First-principles data

compound, case, method, remark, result
amorphous LaAlO3, "one H2O molecule, at one cell's lowest site, centred 2.26 Å from the nearest atom of the undisturbed glass, closest contact H to O 1.44 Å, at rest", r2SCAN+rVV10, "a learned potential made the glass; for the intact gas, which may also react with the glass; a lower site may be missing", 7th highest harmonic eigenfrequency of the guest with the glass immobilised 440 cm^-1; 8th highest harmonic eigenfrequency of the guest with the glass immobilised 380 cm^-1; 9th highest harmonic eigenfrequency of the guest with the glass immobilised 260 cm^-1
Ta2O5 in the amorphous state, "one Kr atom, at rest in the lowest-energy site of one cell, centered 2.58 Å from the nearest atom of the pristine glass, shortest contact Kr–O 2.81 Å", r2SCAN+rVV10, a learned potential made the glass, harmonic wavenumber ν̃ of the highest-frequency guest mode in a rigid glass matrix 150 cm^-1; 2nd highest harmonic frequency of the guest (host atoms fixed) 100 cm^-1; rigid-host harmonic frequency ω of guest mode 3 (in descending order of frequency) 80 cm^-1
GeSe2 in the amorphous state, "one H2O molecule, at rest in the lowest-energy site of one cell, centered 2.76 Å from the nearest atom of the pristine glass, shortest contact H–Se 2.35 Å", r2SCAN+rVV10, a learned potential made the glass, harmonic wavenumber ν̃ of the highest-frequency guest mode in a rigid glass matrix 3700 cm^-1; 2nd highest harmonic frequency of the guest (host atoms fixed) 3430 cm^-1; rigid-host harmonic frequency ω of guest mode 3 (in descending order of frequency) 1570 cm^-1; 4th highest harmonic eigenfrequency of the guest with the glass immobilised 560 cm^-1; 5th highest harmonic eigenfrequency of the guest with the glass immobilised 400 cm^-1; 6th highest harmonic eigenfrequency of the guest with the glass immobilised 360 cm^-1
HfAl2O5 in the amorphous state, "one N2 molecule, at one cell's bottleneck, in a ring of 4 Al, 2 Hf and 6 O atoms, centred 1.58 Å from the nearest atom of the undisturbed glass, closest contact N to O 2.06 Å, at the transition state", r2SCAN+rVV10, "a learned potential made the glass; bonds of the glass change; for the intact gas, which may also react with the glass; the gas is partly an ion, which semilocal DFT favours; one of the path's saddles is unconfirmed, so the barrier may be too low; a lower path may be missing", harmonic wavenumber ν̃ of the highest-frequency guest mode in a rigid glass matrix 2260 cm^-1; 2nd highest harmonic frequency of the guest (host atoms fixed) 510 cm^-1; rigid-host harmonic frequency ω of guest mode 3 (in descending order of frequency) 450 cm^-1; 4th highest harmonic eigenfrequency of the guest with the glass immobilised 330 cm^-1; 5th highest harmonic eigenfrequency of the guest with the glass immobilised 250 cm^-1
amorphous MgSiO3, "one Ne atom, at one cell's lowest site, centred 2.62 Å from the nearest atom of the undisturbed glass, closest contact Ne to O 2.71 Å, at rest", r2SCAN+rVV10, a learned potential made the glass, harmonic wavenumber ν̃ of the highest-frequency guest mode in a rigid glass matrix 180 cm^-1; 2nd highest harmonic frequency of the guest (host atoms fixed) 120 cm^-1; rigid-host harmonic frequency ω of guest mode 3 (in descending order of frequency) 110 cm^-1
amorphous As2Se3, "one CH4 molecule, at one cell's bottleneck, centred 2.43 Å from the nearest atom of the undisturbed glass, closest contact H to Se 2.44 Å, at the transition state", r2SCAN+rVV10, a learned potential made the glass; a lower path may be missing, harmonic wavenumber ν̃ of the highest-frequency guest mode in a rigid glass matrix 3150 cm^-1; 2nd highest harmonic frequency of the guest (host atoms fixed) 3120 cm^-1; rigid-host harmonic frequency ω of guest mode 3 (in descending order of frequency) 3110 cm^-1; 4th highest harmonic eigenfrequency of the guest with the glass immobilised 2990 cm^-1; 5th highest harmonic eigenfrequency of the guest with the glass immobilised 1520 cm^-1; 6th highest harmonic eigenfrequency of the guest with the glass immobilised 1510 cm^-1
"a-Si:H (10% H, H12Si108 cell)", "one Xe atom, at one cell's bottleneck, in a ring of 15 Si atoms, centred 1.26 Å from the nearest atom of the undisturbed glass, closest contact Xe to H 2.64 Å, at the transition state", r2SCAN+rVV10, a learned potential made the glass, harmonic wavenumber ν̃ of the highest-frequency guest mode in a rigid glass matrix 140 cm^-1; 2nd highest harmonic frequency of the guest (host atoms fixed) 80 cm^-1
Si-rich a-SiN:H with 13 at.% H (Si52N56H16 model), "one N2 molecule, at rest in the lowest-energy site of one cell, centered 2.24 Å from the nearest atom of the pristine glass, shortest contact N–H 2.14 Å", r2SCAN+rVV10, "the glass is a bond-switching model; for the intact gas, which may also react with the glass", harmonic wavenumber ν̃ of the highest-frequency guest mode in a rigid glass matrix 2460 cm^-1; 2nd highest harmonic frequency of the guest (host atoms fixed) 210 cm^-1; rigid-host harmonic frequency ω of guest mode 3 (in descending order of frequency) 200 cm^-1; 4th highest harmonic eigenfrequency of the guest with the glass immobilised 180 cm^-1; 5th highest harmonic eigenfrequency of the guest with the glass immobilised 160 cm^-1; 6th highest harmonic eigenfrequency of the guest with the glass immobilised 100 cm^-1
Si44O66 model of amorphous SiOₓ with x = 1.5, "one HF molecule, at rest in the lowest-energy site of one cell, centered 2.68 Å from the nearest atom of the pristine glass, shortest contact H–O 1.73 Å", r2SCAN+rVV10, the glass is a bond-switching model, harmonic wavenumber ν̃ of the highest-frequency guest mode in a rigid glass matrix 3560 cm^-1; 2nd highest harmonic frequency of the guest (host atoms fixed) 710 cm^-1; rigid-host harmonic frequency ω of guest mode 3 (in descending order of frequency) 610 cm^-1; 4th highest harmonic eigenfrequency of the guest with the glass immobilised 180 cm^-1; 5th highest harmonic eigenfrequency of the guest with the glass immobilised 90 cm^-1; 6th highest harmonic eigenfrequency of the guest with the glass immobilised 80 cm^-1
Sc2O3 in the amorphous state, "one Ar atom, at one cell's bottleneck, in a ring of 4 Sc and 4 O atoms, centred 1.71 Å from the nearest atom of the undisturbed glass, closest contact Ar to O 2.35 Å, at the transition state", r2SCAN+rVV10, a learned potential made the glass; bonds of the glass change; a lower path may be missing, harmonic wavenumber ν̃ of the highest-frequency guest mode in a rigid glass matrix 320 cm^-1; 2nd highest harmonic frequency of the guest (host atoms fixed) 260 cm^-1
amorphous ZrSiO4, "one triplet O2 molecule, at one cell's lowest site, centred 2.75 Å from the nearest atom of the undisturbed glass, closest contact O to O 2.85 Å, at rest", r2SCAN+rVV10, a learned potential made the glass; the search can miss sites where the gas takes an electron or reacts, harmonic wavenumber ν̃ of the highest-frequency guest mode in a rigid glass matrix 1620 cm^-1; 2nd highest harmonic frequency of the guest (host atoms fixed) 160 cm^-1; rigid-host harmonic frequency ω of guest mode 3 (in descending order of frequency) 140 cm^-1; 4th highest harmonic eigenfrequency of the guest with the glass immobilised 90 cm^-1; 5th highest harmonic eigenfrequency of the guest with the glass immobilised 80 cm^-1; 6th highest harmonic eigenfrequency of the guest with the glass immobilised 70 cm^-1
MgAl2O4 in the amorphous state, "one Ar atom, at one cell's bottleneck, in a ring of 4 Al, 1 Mg and 5 O atoms, centred 1.57 Å from the nearest atom of the undisturbed glass, closest contact Ar to O 2.48 Å, at the transition state", r2SCAN+rVV10, a learned potential made the glass; bonds of the glass change; a lower path may be missing, harmonic wavenumber ν̃ of the highest-frequency guest mode in a rigid glass matrix 320 cm^-1; 2nd highest harmonic frequency of the guest (host atoms fixed) 230 cm^-1
Na2Si2O5 in the amorphous state, "one H2O molecule, at rest in the lowest-energy site of one cell, centered 2.28 Å from the nearest atom of the pristine glass, shortest contact H–O 1.58 Å", r2SCAN+rVV10, "a learned potential made the glass; bonds of the glass change; for the intact gas, which may also react with the glass", harmonic wavenumber ν̃ of the highest-frequency guest mode in a rigid glass matrix 3210 cm^-1; 2nd highest harmonic frequency of the guest (host atoms fixed) 2940 cm^-1; rigid-host harmonic frequency ω of guest mode 3 (in descending order of frequency) 1690 cm^-1; 4th highest harmonic eigenfrequency of the guest with the glass immobilised 1080 cm^-1; 5th highest harmonic eigenfrequency of the guest with the glass immobilised 880 cm^-1; 6th highest harmonic eigenfrequency of the guest with the glass immobilised 690 cm^-1
Hf2Si2O5N2 in the amorphous state, "one H2O molecule, at one cell's bottleneck, in a ring of 3 Hf, 2 Si, 1 N and 4 O atoms, centred 1.84 Å from the nearest atom of the undisturbed glass, closest contact H to O 1.45 Å, at the transition state", r2SCAN+rVV10, "a learned potential made the glass; for the intact gas, which may also react with the glass", 7th highest harmonic eigenfrequency of the guest with the glass immobilised 460 cm^-1; 8th highest harmonic eigenfrequency of the guest with the glass immobilised 360 cm^-1
TiSi2O6 in the amorphous state, "one HCl molecule, at rest in the lowest-energy site of one cell, centered 2.75 Å from the nearest atom of the pristine glass, shortest contact H–O 1.65 Å", r2SCAN+rVV10, "a learned potential made the glass; bonds of the glass change; for the intact gas, which may also react with the glass", harmonic wavenumber ν̃ of the highest-frequency guest mode in a rigid glass matrix 2240 cm^-1; 2nd highest harmonic frequency of the guest (host atoms fixed) 670 cm^-1; rigid-host harmonic frequency ω of guest mode 3 (in descending order of frequency) 650 cm^-1; 4th highest harmonic eigenfrequency of the guest with the glass immobilised 150 cm^-1; 5th highest harmonic eigenfrequency of the guest with the glass immobilised 110 cm^-1; 6th highest harmonic eigenfrequency of the guest with the glass immobilised 80 cm^-1